When an O atom (bonded to 3 In and 1 Ga; 3.70 Å from the defect) at interstitial H (charge -1; as a hydroxyl; nearest metals Ga at 2.4 Å, Ga at 2.5 Å, Ga at 2.7 Å, In at 2.8 Å and Ga at 2.9 Å) in a-InGaZnO4 is calculated with HSE06 on r2SCAN geometries (remark: such values missed their lab check; a learned potential made the glass; it may ionize in a larger cell; metals trap two of the electrons, and in HSE06 such forms are almost never as stable as charge +1), the NQCC C_Q for ¹⁷O is -2.72 MHz.